DFT results

Lu2IClBr4 [P1] by PET-OMat-S+D3(BJ) (machine-learned potential) => shear modulus (Hill average) 6.23 GPa, Young's modulus (Hill average) 15.95 GPa, Poisson's ratio (Hill average) 0.280
HfPtPdAu [I-4m2] by PET-OMAD-S (machine-learned potential) => shear modulus (Hill average) 80.72 GPa, Young's modulus (Hill average) 213.2 GPa, elastic constant C11 259.2 GPa, elastic constant C12 165.5 GPa, elastic constant C13 161.2 GPa, elastic constant C33 290.6 GPa
In4Al2AsPSb4 [C2] by PBEsol => shear modulus (Hill average) 24.60 GPa, Young's modulus (Hill average) 63.62 GPa, highest zone-centre vibration of the computed cell 337.1 cm⁻¹, energy of mixing from In2AlPSb2 and In2AlAsSb2 in the Imm2 structure -0.658 meV/atom, Poisson's ratio (Hill average) 0.293, Vickers hardness (empirical estimate) 3.715 GPa
RbNaPtF6 [P312] by PBEsol => shear modulus (Hill average) 8.91 GPa, Young's modulus (Hill average) 23.56 GPa, elastic constant C11 36.28 GPa, elastic constant C12 19.56 GPa, elastic constant C13 16.14 GPa
MgTiPdIn [P4mm] by PET-OMat-S (machine-learned potential) => shear modulus (Hill average) 35.71 GPa, Young's modulus (Hill average) 92.51 GPa, elastic constant C11 111.0 GPa, elastic constant C12 57.11 GPa, elastic constant C13 58.73 GPa, elastic constant C33 106.9 GPa
In3Al2P4N [Imm2] by PET-OMAD-S (machine-learned potential) => shear modulus (Hill average) 36.44 GPa, Young's modulus (Hill average) 95.42 GPa, Poisson's ratio (Hill average) 0.309, Vickers hardness (empirical estimate) 5.502 GPa, longitudinal speed of sound in a polycrystal 5.554 km/s, transverse speed of sound in a polycrystal 2.918 km/s
PdIn2 [Fm-3m] by MACE-MPA-0 (machine-learned potential) => shear modulus (Hill average) 22.66 GPa, Young's modulus (Hill average) 61.09 GPa, elastic constant C11 88.87 GPa, elastic constant C12 56.01 GPa, elastic constant C44 28.10 GPa, Poisson's ratio (Hill average) 0.348
AuIrO2 [P63/mmc] by PBEsol => shear modulus (Hill average) 44.34 GPa, Young's modulus (Hill average) 123.8 GPa, elastic constant C11 261.5 GPa, elastic constant C12 139.4 GPa, elastic constant C13 171.6 GPa
In3Al4P4Sb3 [R3m] by PET-OMat-S (machine-learned potential) => shear modulus (Hill average) 20.82 GPa, Young's modulus (Hill average) 55.07 GPa, elastic constant C11 75.72 GPa, elastic constant C12 30.35 GPa, elastic constant C13 38.53 GPa, elastic constant C33 108.0 GPa
BaSr2NiO4 [C2/c] by PET-OMat-S (machine-learned potential) => shear modulus (Hill average) 37.09 GPa, Young's modulus (Hill average) 95.77 GPa, highest zone-centre vibration of the computed cell 596.8 cm⁻¹, energy of mixing from Ba3NiO4 and Sr3NiO4 in the R-3c structure 20.16 meV/atom, Poisson's ratio (Hill average) 0.291, longitudinal speed of sound in a polycrystal 4.879 km/s
Cs2Be2Br3Cl3 [P1] by PET-OMat-S (machine-learned potential) => shear modulus (Hill average) 3.27 GPa, Young's modulus (Hill average) 8.56 GPa, highest zone-centre vibration of the computed cell 602.3 cm⁻¹, energy of mixing from CsBeCl3 and CsBeBr3 in the C2/m structure -3.799 meV/atom, Poisson's ratio (Hill average) 0.311, longitudinal speed of sound in a polycrystal 1.974 km/s
Zr4AlGa [I422] by PET-OMAD-S (machine-learned potential) => shear modulus (Hill average) 40.51 GPa, Young's modulus (Hill average) 106.0 GPa, elastic constant C11 137.3 GPa, elastic constant C12 58.06 GPa, elastic constant C13 79.48 GPa, elastic constant C33 123.5 GPa